The reaction Zr(NMe2)* + F* + Ga(NMe2)3(g) → Zr(NMe2)2* + GaF(NMe2)2(g) at the added Zr atom (originally bonded to 6 F) on β-ZrF4(100) with one added ZrF4 unit (1.54 nm² cell) was studied in RPBE//r²SCAN+rVV10 (remark: not checked against measurements; a state may be metastable), where its reaction energy of the ligand's uptake equals 0.51 eV.
An O atom (bonded to 1 In, 1 Ga and 1 Zn; 3.21 Å from the defect) at interstitial H (charge +1; as a hydroxyl; nearest metals Zn at 2.4 Å, In at 2.7 Å, In at 2.9 Å, Zn at 2.9 Å and In at 2.9 Å) in glassy InGaZnO4 was studied in r2SCAN (remark: such values missed their lab check; a learned potential made the glass; includes a lasting rearrangement of the glass), where its C_Q (e²qQ/h) of ¹⁷O equals 4.74 MHz and its quadrupole asymmetry parameter η equals 0.57.
Within transition-state theory on HSE06-D3(BJ)//r²SCAN+rVV10, the reaction Hf(NEtMe)4 → HfC12H32N4(H)* (in which the surface's O-H bond parts, with what it took from the surface in brackets; Hf(NEtMe)4 = tetrakis(ethylmethylamido)hafnium) at a full inhibitor layer of trimethoxy(propyl)silane (bound by Si(nPr)(OMe)3 + H* → SiC5H13O2* + CH4O; 2.5 per nm²) on a-HfO2 with an OH site density of 6.7 sites/nm² (1.19 nm² cell, gas at 10 Pa) (remark: not checked against measurements; an unconfirmed saddle; one patch of a glass that a learned potential made; other bonds change too; the product can fall back, so it assumes a further step that takes 1 s; with estimated vibrations) is found to have a log10 of the site-normalized net reaction rate in s⁻¹ at 150 °C, with competing channels neglected of -25.9, a log10 of the site-normalized net reaction rate in s⁻¹ at 250 °C, with competing channels neglected of -24.2 and a log10 of the site-normalized net reaction rate in s⁻¹ at 350 °C, with competing channels neglected of -23.6.
the hcp Ru(0001) / L12 Ni3Si(111) junction (listed from the bottom up, matched at 13:4 surface cells, strained by up to 0.2%, each crystal's close-packed rows turned from the last one's by 14°) was studied in r2SCAN (remark: an idealized interface), where its Bader charge transfer per unit area, bottom Ru (positive when this Ru donates electrons) equals -0.4 e/nm² and its net Bader charge per area of the upper Ni3Si equals 0.4 e/nm².
Within HSE06-D3//r²SCAN+rVV10, SiHCl3 on clean anatase TiO2(101) (coverage 0.86 per nm², intact) (remark: not checked against measurements; at best metastable, as a reacted form is lower in r2SCAN+rVV10) is found to have a ΔE_ads (negative means binding) of -0.85 eV.
Within r²SCAN+rVV10, H2O adsorbate on bixbyite Y2O3(111) bearing 3.1 bridging F per nm² from fluorination (coverage 0.52 per nm², intact) is found to have a shortest O_ads–Y_surf bond distance of 2.42 angstrom, a shortest hydrogen bond donated by the adsorbate's O-H group, H···F distance of 1.62 angstrom and a largest change in O–H bond distance upon adsorption of 0.031 angstrom.
Within PBEsol, Gd-doped, O-deficient tetragonal ZrO2 (P42/nmc) with Gd on 12.5% of cation sites and compensating vacancies on 3.12% of O sites (clamped to the polar phase's (001) plane at -2% biaxial strain, in its own lowest orientation, one quasi-random Zr28Gd4O62 cell) (remark: the same calculation in r2SCAN+rVV10 missed its lab check) is found to have an ε_r^S (static, mean) of 37.5, a static relative permittivity perpendicular to the film (constant strain, fourfold axis normal to the film) of 27.5, an ε_min^S (static, smallest principal value) of 27.3, an intermediate principal low-frequency dielectric constant at constant strain, ionic plus electronic of 38.3 and a highest principal component of the static clamped-strain permittivity of 47.0.
Within HSE06 on r²SCAN geometries, a Ga atom (bonded to 5 O; 3.97 Å from the defect) at an O vacancy (charge 0; the missing O was bonded to 3 In and 1 Zn; nearest metals In at 1.8 Å, In at 2.0 Å, Zn at 2.1 Å, In at 2.6 Å and Ga at 3.3 Å) in a-In–Ga–Zn–O with cation ratio In:Ga:Zn = 2:1:1 (remark: such values missed their lab check; a learned potential made the glass) is found to have a ⁷¹Ga NMR quadrupolar coupling parameter C_Q of -14.7 MHz.
AbC AcB-stacked antiparallel bilayer PtSe2 (sites lettered from the bottom, anions in capitals, in an applied vertical field D/ε0, positive upward, atoms held fixed) was studied in rev-vdW-DF2 (remark: not checked against measurements), where its clamped-ion out-of-plane polarizability per unit area over ε_0 (derivative of the potential step with respect to the field) equals 10.16 angstrom.
Heusler Rh2CuSn [Fm-3m, #225] (r2SCAN structure) was studied in r2SCAN, where its areal ballistic conductance for transport normal to the (001) plane equals 0.586 ×10¹⁵ S/m², its areal ballistic conductance for transport normal to the (110) plane equals 0.537 ×10¹⁵ S/m² and its areal ballistic conductance for transport normal to the (111) plane equals 0.556 ×10¹⁵ S/m².
Within LAK on r²SCAN geometries, an O atom (bonded to 3 In and 1 Ga; 3.12 Å from the defect) at an O vacancy (charge 0; the missing O was bonded to 2 In and 1 Ga; nearest metals In at 1.7 Å, In at 1.7 Å, Ga at 2.6 Å, Ga at 3.1 Å and Ga at 3.3 Å) in amorphous indium-gallium oxide (2:1 In:Ga) (remark: such values missed their lab check; a learned potential made the glass; it may ionize in a larger cell) is found to have a C_Q (e²qQ/h) of ¹⁷O of -2.53 MHz.
Within r²SCAN+rVV10, wz-ZnO:Li,B with 25% Li and 25% B as percentages of all cation sites (stress-free, one quasi-random Zn24Li12B12O48 cell, single domain) (remark: not checked against measurements) is found to have a C11 of 158 GPa, a C12 of 79 GPa, a C13 of 63 GPa, a C33 of 118 GPa and a C44 of 41 GPa.